| Compound | Case | Functional | Remark | Result |
|---|---|---|---|---|
| (2×1)-reconstructed Si(100) carrying one H on every dimer atom | etch step H2O2(g) → H2O (near the surface, with no covalent bond to it) + O (on its neighbour Si and the site's own Si), with the surface's Si-Si (the named bond) parted (the first reaction of H2O2 near the Si-Si back bond of (*Si)2(*SiH)SiF), 1.18 nm² cell | r2SCAN+rVV10 | this method missed its lab check on barriers; another bond may react more easily | intrinsic barrier from the adsorbed state 0.60 eV; transition-state energy relative to the separated reactants 0.19 eV; Eb,rev 5.53 eV; overall barrier (largest rise from any state to a later one) 0.60 eV |
| low-cristobalite SiO2(101) with 4.9 single silanol groups per square nanometre | reaction O-GaMe2* + NH3 → O-GaMe(NH2)* + CH4 (co-reactant's ligand exchange; following O-H* + GaMe3 → O-GaMe2* + CH4; the grafted Ga is bonded to one O and one OH of the surface), 1.63 nm² cell | r2SCAN+rVV10 | this method missed its lab check on barriers | forward reaction barrier from the adsorbed state 1.27 eV; transition-state energy relative to the separated reactants 0.25 eV; reverse barrier from the adsorbed products 0.75 eV |